Calculations on Ba₃NbO₆ (P1) with r2SCAN, with HSE06's ε∞ yield a maximum thickness-mode coupling k_t² for longitudinal bulk acoustic waves of 3.5 %, a largest g33 over all crystal orientations of 63.4 mV m/N, a (e31,f²/ε)_max of 3.6 GPa and a max. thickness-shear k² of 5.2 %. With r²SCAN, we obtain for ordered K₀.₂₅Na₂.₇₅AlF₆ (P1) a maximum thickness-mode coupling k_t² for longitudinal bulk acoustic waves of 0.1 %, a d33,max of 1.4 pC/N, a maximum longitudinal piezoelectric constant e33 of 0.08 C m⁻², a max. clamped-film piezoelectric constant e31,f of 0.09 C m⁻², a largest g33 over all crystal orientations of 24.8 mV m/N and a (e31,f²/ε)_max of 0.1 GPa. With r²SCAN, we obtain for wurtzite LiF (P63mc) a maximum thickness-mode coupling k_t² for longitudinal bulk acoustic waves of 24.9 %, a d33,max of 31.1 pC/N, a maximum longitudinal piezoelectric constant e33 of 0.98 C m⁻², a max. clamped-film piezoelectric constant e31,f of 1.04 C m⁻², a largest g33 over all crystal orientations of 376.7 mV m/N and a (e31,f²/ε)_max of 19.7 GPa. Calculations on Ba₂Ta₂O₇ (Cmcm) with a symmetry test for piezoelectricity yield a maximum thickness-mode coupling k_t² for longitudinal bulk acoustic waves of 0.0 %, a d33,max of 0.0 pC/N, a magnitude of d33 along [001] of 0.0 pC/N, a maximum longitudinal piezoelectric constant e33 of 0.00 C m⁻², a max. clamped-film piezoelectric constant e31,f of 0.00 C m⁻² and a largest g33 over all crystal orientations of 0.0 mV m/N. Calculations on rhombohedral BaTiO₃ with r²SCAN yield a maximum thickness-mode coupling k_t² for longitudinal bulk acoustic waves of 44.4 %, a d33,max of 164.3 pC/N, a maximum longitudinal piezoelectric constant e33 of 5.95 C m⁻², a max. clamped-film piezoelectric constant e31,f of 11.00 C m⁻², a largest g33 over all crystal orientations of 122.4 mV m/N and a (e31,f²/ε)_max of 111.4 GPa. With a symmetry test for piezoelectricity, we obtain for Be₂GaO₂(BO₃) (Imma) a maximum thickness-mode coupling k_t² for longitudinal bulk acoustic waves of 0.0 %, a d33,max of 0.0 pC/N, a magnitude of d33 along [001] of 0.0 pC/N, a maximum longitudinal piezoelectric constant e33 of 0.00 C m⁻², a max. clamped-film piezoelectric constant e31,f of 0.00 C m⁻² and a largest g33 over all crystal orientations of 0.0 mV m/N. With r2SCAN+rVV10, with HSE06's ε∞, we obtain for gamma-MnS a maximum thickness-mode coupling k_t² for longitudinal bulk acoustic waves of 1.2 %, a largest g33 over all crystal orientations of 90.3 mV m/N, a (e31,f²/ε)_max of 1.5 GPa and a max. thickness-shear k² of 2.9 %. Calculations on LiAl₂TaN₄ (Pmn2₁) with r²SCAN yield a maximum thickness-mode coupling k_t² for longitudinal bulk acoustic waves of 8.8 %, a d33,max of 9.4 pC/N, a maximum longitudinal piezoelectric constant e33 of 1.37 C m⁻², a max. clamped-film piezoelectric constant e31,f of 0.95 C m⁻², a largest g33 over all crystal orientations of 86.0 mV m/N and a (e31,f²/ε)_max of 8.8 GPa. With r²SCAN, we obtain for CaMg₅Ta₂O₂N₆ (Imm2) a maximum thickness-mode coupling k_t² for longitudinal bulk acoustic waves of 35.6 %, a d33,max of 104.0 pC/N, a maximum longitudinal piezoelectric constant e33 of 14.99 C m⁻², a max. clamped-film piezoelectric constant e31,f of 10.51 C m⁻², a largest g33 over all crystal orientations of 137.8 mV m/N and a (e31,f²/ε)_max of 120.4 GPa. With r2SCAN+U, with HSE06's ε∞, we obtain for YFeO₃ (R3c) a maximum thickness-mode coupling k_t² for longitudinal bulk acoustic waves of 23.9 %, a largest g33 over all crystal orientations of 86.1 mV m/N, a (e31,f²/ε)_max of 3.3 GPa and a max. thickness-shear k² of 9.6 %. With r²SCAN, we obtain for AlN (I4̄3d) a maximum thickness-mode coupling k_t² for longitudinal bulk acoustic waves of 1.8 %, a d33,max of 2.6 pC/N, a maximum longitudinal piezoelectric constant e33 of 0.90 C m⁻², a max. clamped-film piezoelectric constant e31,f of 0.78 C m⁻², a largest g33 over all crystal orientations of 24.8 mV m/N and a (e31,f²/ε)_max of 5.9 GPa. Calculations on LiAl₂O₄H (R3̄m) with a symmetry test for piezoelectricity yield a maximum thickness-mode coupling k_t² for longitudinal bulk acoustic waves of 0.0 %, a d33,max of 0.0 pC/N, a magnitude of d33 along [001] of 0.0 pC/N, a maximum longitudinal piezoelectric constant e33 of 0.00 C m⁻², a max. clamped-film piezoelectric constant e31,f of 0.00 C m⁻² and a largest g33 over all crystal orientations of 0.0 mV m/N. Calculations on NbOF₃ (Cc) with r²SCAN yield a maximum thickness-mode coupling k_t² for longitudinal bulk acoustic waves of 6.0 %, a d33,max of 25.9 pC/N, a maximum longitudinal piezoelectric constant e33 of 0.78 C m⁻², a max. clamped-film piezoelectric constant e31,f of 0.79 C m⁻², a largest g33 over all crystal orientations of 424.4 mV m/N and a (e31,f²/ε)_max of 12.2 GPa. With r²SCAN, we obtain for ordered LiSr₀.₅Ca₀.₅CuSiS₄ (P1) a maximum thickness-mode coupling k_t² for longitudinal bulk acoustic waves of 3.5 %, a d33,max of 25.0 pC/N, a maximum longitudinal piezoelectric constant e33 of 0.55 C m⁻², a max. clamped-film piezoelectric constant e31,f of 0.90 C m⁻², a largest g33 over all crystal orientations of 190.3 mV m/N and a (e31,f²/ε)_max of 8.1 GPa. Calculations on KCaCdAlS4 (Pc) with r²SCAN yield a maximum thickness-mode coupling k_t² for longitudinal bulk acoustic waves of 29.9 %, a d33,max of 61.2 pC/N, a maximum longitudinal piezoelectric constant e33 of 1.14 C m⁻², a max. clamped-film piezoelectric constant e31,f of 1.58 C m⁻², a largest g33 over all crystal orientations of 375.7 mV m/N and a (e31,f²/ε)_max of 20.5 GPa. Calculations on Na₂W₂O₇ (Cmce) with a symmetry test for piezoelectricity yield a maximum thickness-mode coupling k_t² for longitudinal bulk acoustic waves of 0.0 %, a d33,max of 0.0 pC/N, a magnitude of d33 along [001] of 0.0 pC/N, a maximum longitudinal piezoelectric constant e33 of 0.00 C m⁻², a max. clamped-film piezoelectric constant e31,f of 0.00 C m⁻² and a largest g33 over all crystal orientations of 0.0 mV m/N.